Calculated properties

## Al₃Ba₃Ga₂ (#63)
r²SCAN results
unscreened intraband plasma energy: 2.47 eV
smallest principal value of unscreened ħω_p: 1.62 eV
lowest volume plasmon energy E_p: 10.35 eV
solar absorptance of an opaque sample: 51 %
T_vis of a 10 nm film: 26 %
hyperbolic bandwidth: 0.00 eV

## Mg₂MnPd₆ (#136)
r²SCAN results
saturation magnetization: 0.39 T
electron spin polarisation at ε_F: -7 %

## KLiWO4·H2O (Pbca)
r²SCAN results
absolute value of eQV_zz/h at the lithium nucleus: 0.054 MHz
maximum lithium nuclear quadrupole resonance (NQR) frequency: 0.028 MHz
tungsten electric field gradient (V_zz): -4.54 ×10²¹ V/m²
asymmetry parameter of the electric field gradient at W: 0.75

## Zr4WZn3 (P4/mmm)
r²SCAN results
resistivity × MFP, worst axis: 29.1 ×10⁻¹⁶ Ω m²